DFT results

Calculations on polar orthorhombic (Pca21) HfO2 with In on 6.25% of the cation sites and compensating vacancies on 1.56% of the O sites ((111) film at +2% biaxial strain, one quasi-random Hf30In2O63 cell) with LDA (remark: not checked against measurements) yield a ⟨ε^S⟩, static relative permittivity of 23.1, an out-of-plane static relative permittivity of the film, strain-clamped of 21.2, an orientationally averaged ε_∞ of 5.11, an ε_11^S (static, a = long axis) of 20.0, an ε_b at fixed strain (static) of 25.1 and a static dielectric constant parallel to the polarization axis c at constant strain of 24.1.
Calculations on polar o-phase (Pca21) Hf0.5Zr0.5O2 containing uncompensated O vacancies at a site concentration of 3.12% ((001) film at +2% biaxial strain, one quasi-random Hf16Zr16O62 cell) with LDA (remark: not checked against measurements) yield a ⟨ε^S⟩, static relative permittivity of 24.7, an out-of-plane static relative permittivity of the film, strain-clamped of 24.2, an orientationally averaged ε_∞ of 5.86, an ε_11^S (static, a = long axis) of 22.2, an ε_b at fixed strain (static) of 27.6 and a static dielectric constant parallel to the polarization axis c at constant strain of 24.2.
With PBEsol, we obtain for vacancy-compensated Sr-doped Pca2₁ ZrO2, Sr on 3.12% of cation sites and vacancies on 1.56% of O sites ((111) film at +1% biaxial strain, one quasi-random Zr31SrO63 cell) (remark: not checked against measurements) a ⟨ε^S⟩, static relative permittivity of 27.6, an out-of-plane static relative permittivity of the film, strain-clamped of 27.3, an orientationally averaged ε_∞ of 5.44, an ε_11^S (static, a = long axis) of 23.5, an ε_b at fixed strain (static) of 29.6 and a static dielectric constant parallel to the polarization axis c at constant strain of 29.8.
With PBEsol, we obtain for tetragonal P42/nmc Hf0.5Zr0.5O2 with Ba substituting 3.12% of the cation sites and charge-compensating vacancies on 1.56% of the O sites (stress-free, one quasi-random Zr16Hf15BaO63 cell) (remark: the same calculation in r2SCAN+rVV10 missed its lab check; the tetragonal cell is distorted, and is tetragonal only on average) a ⟨ε^S⟩, static relative permittivity of 33.4, a lowest principal clamped static permittivity ε^S of 26.9, an intermediate principal component of the static permittivity tensor (clamped) of 32.9 and a largest eigenvalue of the static dielectric tensor at fixed strain of 40.3.
Calculations on tetragonal P42/nmc ZrO2 (clamped to the polar phase's (101) plane at +2% biaxial strain, in its own lowest orientation) with LDA (remark: the same calculation in r2SCAN+rVV10 missed its lab check) yield a ⟨ε^S⟩, static relative permittivity of 42.7, a clamped static out-of-plane κ for a fourfold axis about 45° to the film normal of 34.0, a lowest principal clamped static permittivity ε^S of 19.1, an intermediate principal component of the static permittivity tensor (clamped) of 52.1 and a largest eigenvalue of the static dielectric tensor at fixed strain of 56.9.
With PBEsol, we obtain for tetragonal P42/nmc Hf0.25Zr0.75O2 with Ca substituting 3.12% of the cation sites and charge-compensating vacancies on 1.56% of the O sites (stress-free, one quasi-random Zr24Hf7CaO63 cell) (remark: the same calculation in r2SCAN+rVV10 missed its lab check) a ⟨ε^S⟩, static relative permittivity of 53.2, a lowest principal clamped static permittivity ε^S of 21.2, an intermediate principal component of the static permittivity tensor (clamped) of 64.7 and a largest eigenvalue of the static dielectric tensor at fixed strain of 73.7.
Calculations on baddeleyite-type (P21/c) HfO2 with Sn substituting 6.25% of the cations and uncompensated vacancies on 1.56% of the O sites (stress-free, one quasi-random Hf30Sn2O63 cell) with PBEsol (remark: not checked against measurements) yield a ⟨ε^S⟩, static relative permittivity of 19.0, an orientationally averaged ε_∞ of 5.09, a lowest principal clamped static permittivity ε^S of 15.6, an intermediate principal component of the static permittivity tensor (clamped) of 19.8 and a largest eigenvalue of the static dielectric tensor at fixed strain of 21.7.
With LDA, we obtain for tetragonal (P42/nmc) ZrO2 with uncompensated O vacancies on 1.56% of the O sites (clamped to the polar phase's (001) plane at -2% biaxial strain, in its own lowest orientation, Zr32O63 cell) (remark: the same calculation in r2SCAN+rVV10 missed its lab check) a ⟨ε^S⟩, static relative permittivity of 36.1, a clamped out-of-plane static dielectric constant with the c axis lying in the film plane of 46.6, a lowest principal clamped static permittivity ε^S of 20.2, an intermediate principal component of the static permittivity tensor (clamped) of 41.4 and a largest eigenvalue of the static dielectric tensor at fixed strain of 46.6.
With HSE06, we obtain for Ni-doped monoclinic ZrO2 (P21/c) with Ni on 3.12% of cation sites and charge-compensating vacancies on 1.56% of O sites (stress-free, one quasi-random Zr31NiO63 cell) a ⟨ε^S⟩, static relative permittivity of 19.0, a lowest principal clamped static permittivity ε^S of 16.3, an intermediate principal component of the static permittivity tensor (clamped) of 19.7 and a largest eigenvalue of the static dielectric tensor at fixed strain of 21.0.
With r²SCAN+rVV10 with PBEsol's Born charges and ε∞, we obtain for perovskite SrTiO3 with 6 Zr for Ti in 8 formula units (one quasi-random cell, stress-free, space group P21, pseudocubic axes a ≤ b ≤ c, single domain at 0 K and fixed strain) (remark: this method missed its lab check; the cell is polar, so this may be a frozen ferroelectric's response; omits the quantum motion that keeps real SrTiO3 non-polar) an orientationally averaged static dielectric constant of 45.8, a static dielectric constant ε_0 in the a direction of 53.5, a static permittivity in the b direction of 48.6 and a static dielectric tensor component ε_cc of 35.3.
With LDA, we obtain for TiO2 in the rutile structure with B on 1 of the Ti sites and H on 1 of the interstitial sites in 8 formula units (lowest arrangement found, stress-free, space group P1, the ideal rutile cell's axes a ≤ b, single domain at 0 K and fixed strain) (remark: the same calculation in r2SCAN+rVV10 missed its lab check; the cell is polar, so this may be a frozen ferroelectric's response; undoped rutile TiO2 comes out much too soft) an orientationally averaged static dielectric constant of 74.5, a static dielectric constant ε_0 in the a direction of 73.2, a static permittivity in the b direction of 81.7 and a static dielectric tensor component ε_cc of 68.7.
Calculations on polar orthorhombic (Pca21) HfO2 with Y on 6.25% of the cation sites and Nb on 6.25% of the cation sites (stress-free, one quasi-random Hf28Y2Nb2O64 cell) with LDA yield a ⟨ε^S⟩, static relative permittivity of 22.2, an ε_11^S (static, a = long axis) of 19.9, an ε_b at fixed strain (static) of 24.6 and a static dielectric constant parallel to the polarization axis c at constant strain of 21.9.